First-principles data

Calculations on stannite CdCu$_2$GeTe$_4$ with HSEsol yield a volume of 28 Å³/atom.

With DFT-r2SCAN, we obtain for HfC [#194] a volume of 15 Å³/atom.

Calculations on ZnNa$_2$Se$_2$ [#72] with r2SCAN+rVV10 yield a volume of 23 Å³/atom.

With DFT-r2SCAN, we obtain for Hf10TaNbSi20As4 [P-1] a volume of 16 Å³/atom.

With DFT-r2SCAN, we obtain for AlY$_2$N [#63] a volume of 19 Å³/atom.

With DFT-r2SCAN, we obtain for Hf$_7$O$_{16}$Te [#1] a volume of 12 Å³/atom.

Calculations on ThPo$_2$ [#164] with r2SCAN+U+rVV10 yield a volume of 42 Å³/atom.

With DFT-r2SCAN, we obtain for Zr3AlO [Pm-3m] a volume of 17 Å³/atom.

Calculations on LiVO$_3$·H$_2$O [#1] with r2SCAN+rVV10 yield a volume of 9 Å³/atom.

With DFT-r2SCAN, we obtain for MgSnO$_4$H$_2$ [#84] a volume of 11 Å³/atom.

With r2SCAN+U, we obtain for CoBiBa$_2$O$_6$ [#139] a volume of 14 Å³/atom.

With DFT-r2SCAN, we obtain for Ir$_2$Si [#189] (NM calculation) a volume of 14 Å³/atom.

Calculations on ordered TiOs$_2$Sn$_{0.5}$Ge$_{0.5}$ [#123] with DFT-r2SCAN yield a volume of 15 Å³/atom.

Calculations on CsAgI2 [Cmcm] with r2SCAN+rVV10 yield a volume of 41 Å³/atom.

Calculations on BiMg$_2$Ba$_6$ [#189] with r2SCAN+rVV10 yield a volume of 49 Å³/atom.

Calculations on MgAl4As4Te [Pmn21] with r2SCAN+rVV10 yield a volume of 24 Å³/atom.

With DFT-r2SCAN, we obtain for NbTaSb [#129] a volume of 21 Å³/atom.

Calculations on IrS [P42/mmc] with r2SCAN+rVV10 yield a volume of 17 Å³/atom.

With DFT-r2SCAN, we obtain for Y$_6$N$_7$ [#123] a volume of 14 Å³/atom.

Calculations on CuIrNi$_6$ [#65] with DFT-r2SCAN yield a volume of 11 Å³/atom.

Calculations on InY$_2$KSe$_4$ [#10] with r2SCAN+rVV10 yield a volume of 28 Å³/atom.

With DFT-r2SCAN, we obtain for CuNa$_{15}$Si$_{16}$O$_{16}$N$_{16}$ [#1] a volume of 11 Å³/atom.

With DFT-PBEsol, we obtain for Ti7N8 [P-43m] a volume of 10 Å³/atom.

Calculations on Hf$_6$CsO$_{11}$N [#15] with DFT-r2SCAN yield a volume of 18 Å³/atom.